Computed values

otherwise hydrogen-covered, 2×1-reconstructed (001) surface of silicon, reaction Ga(C2H5)2* → GaH(C2H5)* + C2H4(g) (β-hydride elimination; the group's β H atom goes to the Ga atom that bore the alkyl) at the two atoms of one dimer (Si-Ga(C2H5)2 and Si-H), lateral cell size 2.36 nm² | HSE06-D3(BJ)//r2SCAN+rVV10 with a CCSD(T) cluster correction (remark: not checked against measurements; the products lie above the transition state; the saddle covers only part of the step) | activation barrier (from the start of the path) 1.52 eV | overall barrier for reaction and desorption, taken as the largest uphill energy difference from any earlier to any later state 1.52 eV
SiOCH model surface of methylated a-SiO₂ (2.8 Si-CH₃/nm², 1.4 OH/nm²), reaction O-H* + RuCpEt(CO)2 → O-RuEt(CO)2* + CpH (RuCpEt(CO)2 = dicarbonyl(cyclopentadienyl)(ethyl)ruthenium), slab cell with a surface area of 1.45 nm² | rev-vdW-DF2//r2SCAN+rVV10 (remark: r2SCAN+rVV10 missed its lab check on barriers; one patch of a glass that a learned potential made; the slab may have a lower form) | activation energy Ea referenced to the adsorbed state 1.29 eV | transition-state level, with the zero of energy at the separated reactants 0.60 eV
amorphous Si3N4 with 4.3 NH2 and 4.3 NH per nm², reaction Ru(chd)(CO)3 → Ru(chd)(CO)2* + CO (Ru(chd)(CO)3 = tricarbonyl(1,3-cyclohexadiene)ruthenium), 1.16 nm² cell | ωB97M-V//r2SCAN+rVV10 (remark: r2SCAN+rVV10 missed its lab check on barriers; its edge-sharing tetrahedra may be unusually reactive; one patch of a glass that a learned potential made; the slab has a lower form) | activation energy Ea referenced to the adsorbed state 1.62 eV | transition-state level, with the zero of energy at the separated reactants 0.76 eV
H-covered Si(110), reaction H* + H* → H2(g) (recombinative desorption) at two bonded surface atoms (Si-H and Ge-H), 1.25 nm² cell | rev-vdW-DF2//r2SCAN+rVV10 (remark: r2SCAN+rVV10 missed its lab check on barriers; a higher saddle may lie on the way; other bonds change too; the surface rearranged as it relaxed) | activation barrier 2.21 eV | reverse activation barrier measured from the adsorbed final state 0.75 eV
TiN (100), bare, reaction [C5H7O2]* + Ru(tmm)(CO)3 → [C5H7O2]Ru(tmm)(CO)2* + CO (Ru(tmm)(CO)3 = tricarbonyl(trimethylenemethane)ruthenium) at a full inhibitor layer of acetylacetone (enol) (bound by Hacac → C5H7O2* + ½ H2; 3.4 per nm²), slab cell with a surface area of 1.78 nm² | optB88-vdW//r2SCAN+rVV10 (remark: not checked against measurements; from a constrained structure, not a true saddle; its electronic state is in doubt) | activation energy Ea referenced to the adsorbed state 5.26 eV